At the r2SCAN-D4/SMD//B3LYP-D4 with no outer waters level, the aqueous conversion of [Pb(NO3)(OH)(H2O)2] (roughly square pyramidal, singlet, ligand bound by 2 O) to [Pb(NO3)(OH)(H2O)] (seesaw, singlet, ligand bound by 2 O) (balanced by liquid water; ligand, in any protonation state: nitrate) (remark: not checked against measurements) shows a standard Gibbs energy change at 25 °C of -4.6 kJ/mol.
According to r2SCAN-D4/SMD//B3LYP-D4 with no outer waters, the aqueous conversion of [Al(C2O4)(OH)(H2O)3] (octahedral, singlet, ligand bound by 2 carboxyl O) to [Al(C2O4)(OH)(H2O)2] (trigonal bipyramidal, singlet, ligand bound by 2 carboxyl O) (balanced by liquid water; ligand, in any protonation state: oxalate) (remark: not checked against measurements) has a standard Gibbs energy change at 25 °C of 12.6 kJ/mol.